| Formula | Symmetry | System | Theory | Remark | Result |
|---|---|---|---|---|---|
| deprotonation of [Au(OH)(H2O)] to [Au(OH)2]⁻ and H⁺ in aqueous solution | - | - | LC-ωPBE-D3(BJ)/SMD//B3LYP-D4 with no outer waters and a literature proton hydration energy | the same calculation in ωB97M-V/SMD missed its lab check; the method's mean absolute error on like measurements is 4.1 log units | dissociation constant (pKa, 25 °C) 8.6 |
| 4H-silicon carbide | - | complex of a hydrogen interstitial and germanium incorporated on the silicon sublattice (H_{i}–Ge_{Si}), 4H polytype, charge +1, Cs symmetry, local vibrational mode: the 2nd highest of 2, a bend or wag of H across its bond to C | r2SCAN | - | ν_harm 1041 cm-1; wavenumber ν̃ in the harmonic approximation (Si-30 replacing one Si-28 atom 1.78 Å away from the defect's H) 1037 cm-1 |
| HfCp2Me2 adsorbed on bare θ-TaN(0001), ending in Ta | - | coverage 1.12 per nm², intact | r²SCAN+rVV10 | partly dissociated, with a bond stretched by over 18%; the surface is metastable, as it has a lower form; at best metastable, as a reacted form is lower in r2SCAN+rVV10 | surface deformation energy 0.14 eV; adsorbate contribution to the deformation energy 4.79 eV; E_int between the deformed adsorbate and surface -8.04 eV; non-local van der Waals contribution to the adsorption energy -0.94 eV |
| gas-phase dissociation Pd(allyl)H⁻ → Pd(allyl)⁻ (rearranged) + H | - | - | ωB97M-V//ωB97X-D3(BJ) | not checked against measurements | 0 K dissociation energy 2.76 eV |
| InGaZnO4 (IGZO) | #10 | complex of a hydrogen interstitial and magnesium incorporated on the zinc sublattice (H_{i}–Mg_{Zn}), Ga and Zn ordered in rows, charge +1, atom: Zn with 5 O at 1.93 to 2.26 Å, 2.2 Å from the defect | r2SCAN | - | net Bader charge on Zn in the ground state 1.33 e; Zn Bader charge variation ΔQ with respect to the perfect lattice 0.00 e |
| the gas-phase addition WOF4 + H2O → W(OH)2F4 | - | - | transition-state theory with Eckart tunneling on ωB97M-V//ωB97X-D3(BJ) (ωB97X-V for some structures) | not checked against measurements; may be far slower at low pressure | log10 of the high-pressure-limit rate constant (cm³ molecule⁻¹ s⁻¹) at 100 °C -22.5; log10 of the high-pressure-limit rate constant (cm³ molecule⁻¹ s⁻¹) at 200 °C -20.6; log10 of the high-pressure-limit rate constant (cm³ molecule⁻¹ s⁻¹) at 300 °C -19.3; log10 of the high-pressure-limit rate constant (cm³ molecule⁻¹ s⁻¹) at 400 °C -18.4 |
| alpha-quartz germanium dioxide | - | aluminum interstitial (Al_{i}) | r²SCAN with HSE06 band edges | a lower state may be missing; such peaks were too low in GaN | PL band maximum ħω_max for radiative capture of a CBM electron in charge state +2 1.73 eV |
| Si2N2O | Cmc21 | vacancy of N, charge 0, spin 1/2, about C1 symmetry, nucleus: N with 3 Si at 1.71 to 1.72 Å, 4.67 Å from the atom with the most spin | HSE06 | a lower, rearranged state exists; the state is in doubt | local p-channel spin population (PAW-sphere projection) 0.033 electrons |
| amorphous HfF4 | - | reaction Hf* + 4 F* + HCOOH(g) → Hf vacancy + HfF3(HCOO)(g) + HF(g) at a top Hf atom (originally bonded to 6 F), 1.39 nm² cell | rev-vdW-DF2//r²SCAN+rVV10 | r2SCAN+rVV10 missed its lab check on which materials etch; one site of one small amorphous model | overall reaction energy per removed atom 2.48 eV |
| wurtzite AlN with Mg on 25% of the cation sites and Ta on 12.5% of the cation sites | - | (0001) film at +2% biaxial strain, one quasi-random Al30Mg12Ta6N48 cell | LDA | not checked against measurements | ε⊥(0) relative to c at fixed strain 9.55; static dielectric constant along c at fixed strain 13.48 |
| H-covered Ge(001)-2×1, strained by −3.0% in its plane | - | reaction H* + H* → H2(g) (recombinative desorption; both atoms leave one Ge atom) with both atoms from the first of two neighbouring top atoms that aren't dimerised (GeH-H and GeH-H), 2.41 nm² cell | transition-state theory on RPBE//r²SCAN+rVV10 | r2SCAN+rVV10 missed its lab check on barriers | log₁₀ of the first-order rate constant for barrier crossing at 300 °C, in s⁻¹ 0.7; log₁₀ of the first-order rate constant for barrier crossing at 400 °C, in s⁻¹ 2.7; log₁₀ of the first-order rate constant for barrier crossing at 500 °C, in s⁻¹ 4.1 |
| gas-phase dissociative ionization e⁻ + TiCl2(OtBu) → TiCl2 + OtBu⁺ (rearranged) + 2 e⁻ | - | - | B2GP-PLYP-D3(BJ)//ωB97X-D3(BJ) | not checked against measurements | thermochemical threshold at 0 K 10.63 eV |
| F dopant on the O site at the 180° (100) domain wall in orthorhombic Pca2_1 Hf0.5Zr0.5O2 | - | with the tetragonal pattern reversed and the polar layers in register, cations ordered in planes that alternate along c, charge +1, defect at (0.25, 0.75, 0.25) of the non-polar parent's cell, 3-fold O site, one defect per 51 Å² of wall, wall moving with oxygen crossing the cation plane | r²SCAN on r²SCAN+rVV10 geometries | not checked against measurements; uncorrected for its images' field, which can attract the wall | energy barrier for the DW to step through the point defect, easy direction of motion 0.004 eV; activation energy of the single wall step that crosses the defect, taken in the harder direction 0.291 eV; largest overall uphill energy for the domain wall to get past the defect, easier of the two directions 0.416 eV; Ea for domain-wall motion past the defect (overall, hard direction) 0.429 eV |
| wurtzite ZnO with Cd on 25% of the cation sites | - | (0001) film at +3% biaxial strain, one quasi-random Zn36Cd12O48 cell | r²SCAN+rVV10 | not checked against measurements | kt2 (electromechanical coupling) 23.7 % |
| short-circuited Rh(111)/Hf0.5Zr0.5O2(111)/Rh(111) capacitor with the film in the ferroelectric Pca2_1 phase | - | 8 cation planes thick, ordered alloy, fcc Rh strained to fit the film, abrupt single-domain model, polarization counted from cubic fluorite | TASK on r²SCAN+rVV10 geometries | the same calculation in HSE06 missed its lab check | Schottky barrier for electrons ΦBn (P away from the contact) 2.46 eV; φBn at the interface where P points from the film into the electrode 2.58 eV; hole Schottky barrier height with polarization pointing away from the interface 2.86 eV; hole SBH at the interface on the head side of the polarization vector 2.74 eV |
| gaseous boron tribromide (BBr3) | - | Br atom (bonded to B; one of 3 alike), isolated molecule | r²SCAN on r²SCAN+rVV10 geometries | - | Br Bader charge (ground state) -0.58 e; q_Bader(Br) with the core hole (hole charge included) 0.12 e |
| elementary step CH2CHCHCHO* + O* → CH2CHCHCO* + OH* on Ir(211) | - | - | r²SCAN+rVV10//rev-vdW-DF2 | the same calculation in rev-vdW-DF2 missed its lab check; a much lower path may exist | ΔE‡ from the separately adsorbed reactants 2.46 eV |
| a-In–Ga–Zn–O with cation ratio In:Ga:Zn = 5:1:6 | - | In atom (neighbours O at 2.01, 2.09, 2.12 and 2.18 Å; nearest metal Zn at 2.92 Å; 2.03 Å from the defect) at an O vacancy (charge +1; the missing O was bonded to 2 In, 1 Ga and 1 Zn; nearest metals Ga at 1.8 Å, In at 2.0 Å, Zn at 2.4 Å, In at 2.7 Å and In at 3.6 Å) | HSE06 on r²SCAN geometries | not checked against measurements; a learned potential made the glass; this method's Ga and In couplings were 30 to 70% too small in two measured radicals; the isotropic part lacks core polarization; this form is never the stable one in HSE06 | A_iso(¹¹⁵In) 745 MHz; principal ¹¹⁵In hyperfine coupling constant of least magnitude 692 MHz; ¹¹⁵In A-tensor principal value (middle by absolute value) 706 MHz; largest-magnitude eigenvalue of the In-115 hyperfine matrix 836 MHz |
| elementary step cyclo[CH(SiH2)CHCHCHCH]* → cyclo[CH(SiH)CHCHCHCH]* + H* on the Co/Si-terminated CoSi2(110) surface | - | - | rev-vdW-DF2 | the saddle has no imaginary mode on a rigid slab | length of the breaking Si-H bond in the transition state 2.52 Å; Bader charge on the adsorbate in the transition state (net) -1.22 e; ΔZPE‡ (forward) -0.07 eV |
| thermal ALD of Rh on Rh(111) using sequential pulses of Rh(hfac)(CO)2, O2 and NH3 | - | doses: 10 Pa for 2 s then 100 Pa for 10 s then 100 Pa for 10 s, with 5 s purges, hfac: hexafluoroacetylacetonate | a mean-field microkinetic model on rev-vdW-DF2 (worse than guessing on published processes) | this model missed its lab check; the model has no sink for the precursor's carbon, so any that stays limits growth; no sign that the precursor is stable; the precursor may go on decomposing, so the real window may end far lower; the film may be impure | highest temperature of the ALD window, scanned from 50 to 400 °C 400 °C |
| gaseous ScCl | - | name: scandium monochloride | B2GP-PLYP-D3(BJ)//ωB97X-D3(BJ) | not checked against measurements | vertical detachment energy (VDE) of the anion 1.18 eV |
| gas-phase reaction BiH2(iBu) → BiH2 + iBu | - | - | a collision-limit estimate on ωB97M(2)//PBE0-D3(BJ) | not checked against measurements | upper-limit estimate of log10(k∞ / s⁻¹) at T = 200 °C -3.2; upper-limit estimate of log10(k∞ / s⁻¹) at T = 300 °C 0.6; upper-limit estimate of log10(k∞ / s⁻¹) at T = 400 °C 3.3 |
| reaction Mo(C6H6)2* → Mo(cyclo[CCHCHCHCHCH])(C6H6)* + H* on Mo(110) precovered with 11.4 O per nm² | - | 1.75 nm² cell | harmonic transition-state theory on r²SCAN+rVV10//rev-vdW-DF2 | the same calculation in rev-vdW-DF2 missed its lab check on clean surfaces' barriers; the layer has a lower arrangement that the search missed; the barrier may be too high, as the path starts above the reactants' lowest state; the layer rearranges into a higher form than its reference, and a lower one may exist | log10 of the reactive sticking coefficient at 300 °C, neglecting site blocking by the layer 0.0 |
| K adatom on a freestanding 2H-MoSe2 monolayer | - | - | HSE06 | such sites, shapes and spins missed their lab check | K height above the top atomic layer in charge state 0 2.58 Å; Bader charge of K for the defect in charge state 0 0.89 e |
| clean ruthenium (0001) surface | - | reaction [C2H5S]* + Ru(EtCp)2 → EtCp* + [C2H5S]Ru(EtCp) (Ru(EtCp)2 = bis(ethylcyclopentadienyl)ruthenium) at a full inhibitor layer of ethanethiol (bound by EtSH → C2H5S* + ½ H2; 6.3 per nm²), 1.57 nm² cell, gas at 10 Pa | transition-state theory on rev-vdW-DF2//r²SCAN+rVV10 | not checked against measurements; a structure isn't fully relaxed; an inhibitor lifts off the surface, over an unknown barrier; from a constrained structure, not a true saddle; the final products' energy is unknown; with estimated vibrations | log₁₀ of the net reaction rate per surface site (s⁻¹) at 150 °C, side reactions ignored -63.0; log₁₀ of the net reaction rate per surface site (s⁻¹) at 250 °C, side reactions ignored -51.3; log₁₀ of the net reaction rate per surface site (s⁻¹) at 350 °C, side reactions ignored -43.3 |
| amorphous SiO2 film surface with an areal OH density of 4.1/nm² | - | bis(cyclopentadienyl)cobalt adsorbed on a full inhibitor layer of bis(dimethylamino)dimethylsilane (bound by SiMe2(NMe2)2 + H* → SiC4H12N* + C2H7N; 2.1 per nm²), less one molecule per cell,, 1.45 nm² cell | transition-state theory on rev-vdW-DF2//r²SCAN+rVV10 | not checked against measurements; one patch of a glass that a learned potential made; the reference layer relaxed to a lower form; the slab has a lower form; with estimated vibrations | activation energy of non-dissociative desorption at 250 °C (Arrhenius) 0.50 eV; log10 of the rate coefficient for molecular desorption in s⁻¹ at 150 °C 10.2; log10 of the rate coefficient for molecular desorption in s⁻¹ at 250 °C 11.3; log10 of the rate coefficient for molecular desorption in s⁻¹ at 350 °C 12.1 |
| O-enriched TiN(001)/monoclinic ZrO2(010)/TiN(001) heterostructure (O excess of 5.5 nm⁻²) | - | O atom (bonded to 1 Ti at 1.98 Å and 2 Zr at 2.04 to 2.17 Å; 2.5 Å from the defect's centre; 1.9 Å into the monoclinic ZrO2(010) from the electrode's outer plane) at an O vacancy (2.0 Å into the monoclinic ZrO2(010) from the electrode's outer plane) in a stack | LAK ΔSCF on r²SCAN geometries | atoms' shifts narrowly missed their lab check; one small model of the interface; includes a wider rearrangement of the stack; atoms move off their sites; the defect has rebonded away from its first site; the shift's zero is unsure by a few tenths of an eV | O 1s BE shift (zero at the mean line of defect-free monoclinic ZrO2(010), 3–5.5 Å from the metal) -0.07 eV |
| gas-phase ion-pair formation e⁻ + Zn(SMe)2 → Zn(SMe)⁺ + SMe⁻ + e⁻ | - | - | ωB97M-V//ωB97X-D3(BJ) | not checked against measurements | thermochemical threshold at 0 K 9.25 eV |
| a-In–Ga–Zn–O with cation ratio In:Ga:Zn = 2:2:1 | - | Ga atom (with a share of the trapped electrons; neighbours O at 1.90, 1.94 and 1.98 Å; nearest metal In at 2.64 Å; 3.4 Å from the defect) at interstitial H (charge -1; as a hydroxyl; nearest metals Zn at 2.3 Å, Ga at 2.4 Å, Ga at 2.4 Å, In at 2.8 Å and In at 2.9 Å) | r²SCAN ΔSCF | not checked against measurements; a learned potential made the glass; it may ionize in a larger cell; metals trap two of the electrons, and in HSE06 such forms are almost never as stable as charge +1; without the cell's charged background, about 0.2 eV higher per unit of positive charge | ΔEB(Ga 2p) with respect to the pristine-film Ga average -0.54 eV |
| decomposition of adsorbed CHC to adsorbed CH and adsorbed atomic carbon on Si-terminated NiSi2(111) | - | - | optB88-vdW//rev-vdW-DF2 | not checked against measurements | ΔrE for separately adsorbed species 1.17 eV |
| Mo(C6H6)2(NH3) bound to the (001) face of β-Mo2N terminated by both molybdenum and nitrogen | - | - | rev-vdW-DF2 | - | nearest-neighbour Mo_ads–N_surf distance 1.96 Å; shortest Mo_ads–Mo_surf distance 2.61 Å; nearest-neighbour C_ads–Mo_surf distance 2.21 Å; nearest-neighbour H_ads–Mo_surf distance 2.05 Å; maximum Mo–C bond distance in the adsorbate 2.49 Å; molybdenum–hydrogen bond length in the adsorbate 2.04 Å |
| OH⁻ formation from gaseous AsO(OH)2 by electron-induced ion-pair dissociation, leaving AsO(OH)⁺ | - | - | PBE0-D3(BJ)//ωB97X-D3(BJ) | not checked against measurements | thermochemical threshold at 0 K 10.46 eV |